- rhombohedral In2S3 [R-3m, No. 166]: PBE+D3(BJ) computed bandgap 0.51 eV [experiment: In2S3 (β, I41/amd): band gap 2.0 eV]
- GeHf5N8 [F-43m]: PW91 computed bandgap 0.72 eV
- tetragonal Ba2ZrPbO6 [I4/m, No. 87], (001) biaxial strain, ε_∥ = +1.6%, ε_⊥ = 0: HSE06@PBE computed bandgap 3.60 eV
- Bi3InGa2N6 [P3m1]: optB88-vdW computed bandgap 0.00 eV
- trigonal ordered In0.25Ga0.75Te0.375Se0.625 [P3m1, No. 156], under +2.4% shear between [1-100] and [0001]: HSE06@PBE computed bandgap 1.05 eV
- rhombohedral Sr2BN2Br [R-3m, No. 166], ε_biax = -1% in the (0001) plane: revPBE+D3(BJ) computed bandgap 2.84 eV
- TiNi4Al [F-43m], -2.4% biaxial strain in the (001) plane: WC computed bandgap 0.00 eV
- trigonal BaSrMnSnO6 [P3m1, No. 156]: HSE06 hybrid DFT computed bandgap 3.87 eV
- orthorhombic ZrSi2O6 [C222, No. 21], ε_biax = -2.4% in the (001) plane: HSE06@PBE computed bandgap 6.75 eV
- Mg2Cd4ZnSe7 [R3m]: DFT (PBEsol) computed bandgap 0.85 eV
- Si: HSE06@PBE computed bandgap 1.18 eV [experiment: band gap 1.11 eV (diamond, 298 K)]
- orthorhombic CsLuTi2O6 [Amm2, No. 38], under an applied pressure of 6 GPa: HSE06 hybrid DFT computed bandgap 3.73 eV
- h-MgO: PBE0@PBE computed bandgap 5.71 eV [experiment: MgO (magnesia, Fm-3m): band gap 7.8 eV]
- cubic W3Sb7 [Im-3m, No. 229]: WC computed bandgap 0.00 eV
- Ga4Se3S [P3m1], -3.6% biaxial strain in the (0001) plane, other dimensions held: GW (G₀W₀@PBE) computed bandgap 1.91 eV
- ordered Hf0.5Zr0.5SeTe, 2D form, uniaxial strain ε_xx = -1%, x ∥ shortest lattice vector: DFT (PBE) computed bandgap 0.00 eV
- Cu2ZnSnO4 [P4mm], at 6 GPa: r2SCAN meta-GGA computed bandgap 0.00 eV
- monoclinic Ge3Si2C3 [Pm, No. 6]: DFT-LDA computed bandgap 0.00 eV
- trigonal YScO3 [P3m1, No. 156]: PBE0 computed bandgap 6.01 eV [experiment: YScO3 (phase not stated): band gap 5.8 eV (film, co-sputtered on Ge)]
- orthorhombic GaB5N4P2 [Amm2, No. 38]: PBE0@PBE computed bandgap 1.84 eV
- rhombohedral Sc3AlO6 [R3, No. 146]: mBJ computed bandgap 5.51 eV
- orthorhombic HfTeO4 [Cmmm, No. 65]: DFT (PBEsol) computed bandgap 1.31 eV
- orthorhombic AlB5N6 [Amm2, No. 38]: HSE03 computed bandgap 3.52 eV
- thortveitite-type In2Ge2O7, under +1.8% shear between [100] and [010]: DFT (PBEsol) computed bandgap 1.98 eV [experiment: unstrained In2Ge2O7 (C2/m): band gap 4.43 eV]
- PtNiTe2 [R3m]: DFT (PBE) computed bandgap 0.00 eV
- monoclinic PdPtNi2Si4 [Pm, No. 6], +4.5% [010] uniaxial strain, lateral dimensions fixed: DFT (PBEsol) computed bandgap 0.00 eV
- hexagonal NbMoN2 [P6_3/mmc, No. 194]: optB88-vdW computed bandgap 0.00 eV
- monoclinic ordered GeS0.2Te0.8 [Cm, No. 8], ε_biax = -1.2% in the (001) plane: GW (G₀W₀@PBE) computed bandgap 0.61 eV
- PtPd2NiSi4 [Pm]: PW91 computed bandgap 0.00 eV
- BaPbSn2O6 [P4/mmm]: GW (G₀W₀@PBE) computed bandgap 2.36 eV
- hexagonal ZnO [P6_3/mmc, No. 194]: PBE+D4 computed bandgap 0.69 eV [experiment: ZnO (wurtzite, P63mc): band gap 3.37 eV]
- orthorhombic ThCr2B6 [Immm, No. 71], -3% [001] uniaxial strain, lateral dimensions fixed: DFT (PBEsol) computed bandgap 0.00 eV